{"compound": "non-crystalline InGaZnO4", "system": "Zn atom (neighbours O at 1.90, 2.02, 2.04 and 2.32 Å; H at 1.78 Å; nearest metal Zn at 2.93 Å; 1.78 Å from the defect) at an O vacancy holding two H (charge +1; as two H on metals; the missing O was bonded to 2 In, 1 Ga and 1 Zn; nearest metals Ga at 2.1 Å, In at 2.2 Å, Zn at 2.3 Å, In at 2.5 Å and Zn at 3.2 Å)", "method": "LAK on r²SCAN geometries", "remark": "a learned potential made the glass; the structure isn't a minimum in HSE06; the isotropic part lacks core polarization; this form is never the stable one in HSE06", "isotropic ⁶⁷Zn hyperfine coupling constant [MHz]": -32.5, "smallest-magnitude principal value of the ⁶⁷Zn hyperfine tensor [MHz]": -17.3, "intermediate-magnitude principal value of the ⁶⁷Zn hyperfine tensor [MHz]": -35.0, "⁶⁷Zn hyperfine principal value (largest in magnitude) [MHz]": -45.2}